Calculated properties

[PBEsol] Hf2GeSiS2 (P-4m2): elastic stiffness coefficient c44 = 89.59 GPa
[r2SCAN] CuThKS3 (Cmcm, No. 63): electron effective mass = 1.04 mₑ
[PBEsol] Al6Cu2AgCo (P3m1, No. 156), +0.8% uniaxial deformation along [0001] (remark: doubtful): E_strained − E_unstrained = 0.758 meV per atom
[PBEsol] Ag3Hg3P2 (Pmmm, No. 47): mass per unit volume = 8.001 g/cm^3, avg. NN distance rNN = 2.540 Å, length of lattice vector a = 4.160 Å, b = 4.944 Å, c = 9.965 Å, average distance from the Hg site to the atoms in its nearest-neighbour shell = 2.871 Å